reaction CH* → C* + H* on Si-terminated PtSi(011) (axes b < a < c) by rev-vdW-DF2 (remark: this method missed its lab check; the surface itself rearranges) => transition-state energy relative to the adsorbed reactant 2.09 eV
monoclinic HfO2 [P21/c], interstitial Ti, charge +4 by DFT-r2SCAN => q_Bader(O) averaged over 2 atoms 3.0 Å from the defect center -1.35 e, Bader charge of one Hf atom 3.0 Å from the defect center 2.61 e, q_Bader(Hf) averaged over 2 atoms 3.1 Å from the defect center 2.65 e, Bader charge of one O atom 3.3 Å from the defect center -1.29 e, Bader charge of one O atom 3.4 Å from the defect center -1.35 e, Bader charge of one O atom 3.8 Å from the defect center -1.27 e
interstitial C at the Σ7 (321)[-111] symmetric tilt grain boundary in CsCl-type NiAl, 3.26 solute atoms per nm² by PBEsol + Landauer transport (remark: the same calculation in r2SCAN missed its lab check on pure metals' clean boundaries; may not be converged) => ΔRA relative to the clean boundary 0.109 fΩ m², resistance-area product 0.818 fΩ m², R̄ 46.2 %, Landauer–Büttiker conductance per unit area 0.5649 ×10¹⁵ S/m²
gaseous Pd(PF3), name: (trifluorophosphine)palladium by r2SCAN-D4//ωB97X-D3(BJ) (remark: not checked against measurements) => vertical ionization potential 8.80 eV, IP_ad 8.54 eV, vertical electron affinity 0.73 eV, electron affinity (adiabatic) 0.87 eV, E(neutral) − E(anion) at the anion's equilibrium geometry 0.92 eV
am-In2O3, O atom (bonded to 3 In; to 4 In without the defect; 1.48 Å from the defect) at an O vacancy (charge +2; the missing O was bonded to 4 In; nearest metals In at 2.2 Å, In at 2.3 Å, In at 2.3 Å, In at 2.7 Å and In at 3.6 Å) by LAK on r2SCAN geometries (remark: such values missed their lab check; a learned potential made the glass; includes a lasting rearrangement of the glass) => ¹⁷O quadrupole coupling constant (C_Q) 2.92 MHz
Mo(N(CH3)2)(NH3) adsorbed on Mo/N-terminated β-Mo2N(001) by optB88-vdW//rev-vdW-DF2 (remark: the same calculation in rev-vdW-DF2 missed its lab check) => formation energy referenced to solid Mo and gas-phase CH4, NH3 and H2 0.75 eV
amorphous HfO2 on amorphous InGa3Zn2O8, Ga atom (bonded to 4 O at 1.83 to 1.95 Å; 2.5 Å from the defect's centre; 5.1 Å into the amorphous InGa3Zn2O8 from the interface) at an O vacancy (charge 0; 4.1 Å into the amorphous InGa3Zn2O8 from the interface) in a stack by r2SCAN ΔSCF on HSE06 geometries (remark: atoms' shifts narrowly missed their lab check; one small model of the interface; includes a wider rearrangement of the stack) => Ga 2p chemical shift relative to the same atom in the absence of the defect 0.14 eV
bare C54-TiSi2(001), reaction [C4H9S]* + MoO2Cl2 → Cl* + [C4H9S]MoO2Cl at a full inhibitor layer of butanethiol (bound by BuSH → C4H9S* + H*; 5.1 per nm²), 1.57 nm² cell, gas at 10 Pa by transition-state theory on r2SCAN+rVV10 (remark: not checked against measurements; from a constrained structure, not a true saddle; the slab has a lower form; the true top may be higher; with estimated vibrations) => base-10 logarithm of the per-site net rate in s⁻¹ at 250 °C, assuming no competing reactions -5.8, base-10 logarithm of the per-site net rate in s⁻¹ at 400 °C, assuming no competing reactions -5.0, base-10 logarithm of the per-site net rate in s⁻¹ at 550 °C, assuming no competing reactions -4.5